Simulation summary

TM run on Mg4Rh2Ag3 [P-3m1] finished: density of states within about 0.4 eV of the Fermi level = 0.311 states/eV per atom
DFT-PBEsol run on AuCu I, scandium-for-copper substitution (ScCu), 1 in 16 (remark: doubtful: it relaxed to a cell whose proportions differ from the given one's by over 8%) finished: density of states within about 0.4 eV of the Fermi level = 0.322 states/eV per atom
rev-vdW-DF2 run on AuNSr6 [C2/m, no. 12], neutral vacancy on the nitrogen sublattice (VN), 32-atom cell finished: density of states within about 0.4 eV of the Fermi level = 0.809 states/eV per atom
AM05 run on La4Ni3Sb8 [Fmm2], neutral Sb vacancy (site 2 of 3), 30-atom cell finished: density of states within about 0.4 eV of the Fermi level = 0.574 states/eV per atom
hybrid DFT (HSE06) run on La2Ni3AlGe4 [C222], In substituting for Ge (site 1 of 3), 1 in 12 finished: density of states within about 0.4 eV of the Fermi level = 0.319 states/eV per atom
DFT (r2SCAN) run on Ge2PtZr2 [P4/mbm, no. 127] (remark: doubtful: the average over energy may be far from the value at the Fermi level itself, and can even change the other way) finished: density of states within about 0.4 eV of the Fermi level = 0.442 states/eV per atom
DFT (r2SCAN) run on Ru5Si4W [P4/mmm, no. 123], neutral silicon antisite on the ruthenium site (SiRu) (14-fold site), 40-atom cell finished: density of states within about 0.4 eV of the Fermi level = 0.292 states/eV per atom
v2-sregTM run on Al2Ru5Ta2Ti [P4/mmm, no. 123] finished: density of states within about 0.4 eV of the Fermi level = 0.399 states/eV per atom
DFT-PBEsol run on B2Ir2Sr [Fddd, no. 70], neutral vacancy on the boron sublattice (VB), 30-atom cell finished: density of states within about 0.4 eV of the Fermi level = 0.249 states/eV per atom
DFT-PBEsol run on Ca3GaO [Pm-3m, no. 221] finished: density of states within about 0.4 eV of the Fermi level = 0.579 states/eV per atom
DFT (r2SCAN) run on In3RuY2 [P63/mmc, no. 194], neutral native ruthenium interstitial (Ru_i), 36-atom cell finished: density of states within about 0.4 eV of the Fermi level = 0.525 states/eV per atom
hybrid DFT (HSE06) run on Sc3Si5 [P31m, no. 157], neutral vacancy on the silicon sublattice (VSi) (6-fold site), 24-atom cell finished: density of states within about 0.4 eV of the Fermi level = 0.265 states/eV per atom
DFT (r2SCAN) run on CoRhTi4 [P4/mmm, no. 123] finished: density of states within about 0.4 eV of the Fermi level = 0.745 states/eV per atom, spin polarisation near the Fermi level = 6.34 %
optB86b-vdW run on ordered Ni2Ge0.75Si0.25 [Imm2, no. 44], neutral vacancy on the nickel sublattice (VNi) (site 1 of 5), 36-atom cell finished: density of states within about 0.4 eV of the Fermi level = 0.553 states/eV per atom
MS2 run on Al3Rh [P42/mnm, no. 136], neutral vacancy on the rhodium sublattice (VRh), 32-atom cell finished: density of states within about 0.4 eV of the Fermi level = 0.234 states/eV per atom
DFT-PBEsol run on Cu3Ta [P4/mmm, no. 123] finished: density of states within about 0.4 eV of the Fermi level = 0.597 states/eV per atom
vdW-DF3-opt1 run on NbPt2 [Immm] finished: density of states within about 0.4 eV of the Fermi level = 0.566 states/eV per atom
WC run on kotulskite (PdTe) [P63/mmc], I substituting for Te, 1 in 16 finished: density of states within about 0.4 eV of the Fermi level = 0.524 states/eV per atom
DFT (r2SCAN) run on Au3Ba2SnZn4 [C222, no. 21], silver-for-zinc substitution (AgZn) (site 2 of 3), 1 in 12 finished: density of states within about 0.4 eV of the Fermi level = 0.459 states/eV per atom
r2SCAN+SOC run on Sr2Rh3PtGa4 [P-4m2] finished: density of states within about 0.4 eV of the Fermi level = 0.401 states/eV per atom
hybrid DFT (HSE06) run on Ag6AlMg5 [C2/m, no. 12], gallium-for-magnesium substitution (GaMg) (site 3 of 3), 1 in 10 finished: density of states within about 0.4 eV of the Fermi level = 0.232 states/eV per atom
TM run on Ni3C (nickel carbide) [R-3c, no. 167] finished: density of states within about 0.4 eV of the Fermi level = 0.627 states/eV per atom
DFT (r2SCAN) run on La2Cd3Ga2 [C2/m] finished: density of states within about 0.4 eV of the Fermi level = 0.572 states/eV per atom, shear modulus (Hill average) = 28.81 GPa, Young's modulus (Hill average) = 74.59 GPa, Poisson's ratio (Hill average) = 0.294, longitudinal speed of sound in a polycrystal = 3.691 km/s, transverse speed of sound in a polycrystal = 1.992 km/s
DFT-PBEsol run on Cu4Hf2Ni3 [C2/m, no. 12], scandium-for-hafnium substitution (ScHf), 1 in 8 finished: density of states within about 0.4 eV of the Fermi level = 0.538 states/eV per atom